First-principles data

With CHGNet 0.3.0 (machine-learned potential), we obtain for a free-standing 2D crystal of ordered GaSe₀.₅S₀.₅ (+4% biaxial strain in its plane) a wavenumber of the lowest-lying optical phonon at the Brillouin zone centre (negative if imaginary) of -37.38 cm-1. With DFT (PBEsol), we obtain for HfVN₂ (P6̄m2, no. 187) a wavenumber of the lowest-lying optical phonon at the Brillouin zone centre (negative if imaginary) of 157.7 cm-1. Calculations on L12 MnPt3 (Pm-3m) (at 1.5 GPa) with SevenNet-l3i5 (machine-learned potential) yield a wavenumber of the lowest-lying optical phonon at the Brillouin zone centre (negative if imaginary) of 110.3 cm-1. With GFN1-xTB (tight binding), we obtain for Ga₃Al₃AsP₅ (P1, no. 1) a wavenumber of the lowest-lying optical phonon at the Brillouin zone centre (negative if imaginary) of 85.26 cm-1. Calculations on KSr₂AsI₂ (P6̄m2, no. 187) (on the lattice of RbSr2AsI2) with DFT (PBE) yield a wavenumber of the lowest-lying optical phonon at the Brillouin zone centre (negative if imaginary) of 34.91 cm-1. Calculations on Ba2AlTaO6 (P4/mmm) with SevenNet-l3i5 (machine-learned potential) yield a wavenumber of the lowest-lying optical phonon at the Brillouin zone centre (negative if imaginary) of 91.81 cm-1. Calculations on Ga₄N (Pm3̄m, no. 221) (on the lattice of Ni4N) with DFT (PBE) yield a wavenumber of the lowest-lying optical phonon at the Brillouin zone centre (negative if imaginary) of -107.4 cm-1. Calculations on MoSiC₂ (P3m1, no. 156) (+1% biaxial strain in the (10-10) plane) with PET-MAD-S 1.6 (machine-learned potential) yield a wavenumber of the lowest-lying optical phonon at the Brillouin zone centre (negative if imaginary) of 163.6 cm-1.